Calculated properties

| Crystal | Symmetry | Case | Method | Remark | Result |
|---|---|---|---|---|---|
| Cr2GaC | R-3m | (11-20) surface, 8.5 Å film | WC | - | density of electronic states g(E) within roughly 0.2 eV on either side of the Fermi level 0.809 states/eV per atom; spin polarization near EF 30.06 %; maximum local spin moment 2.637 μB |
| La5InSe4 (100) | No. 87 | 9.7 Å film | r2SCAN+SOC | doubtful: it includes the strain energy of another functional's geometry | surface energy per unit area 0.8 J/m2 |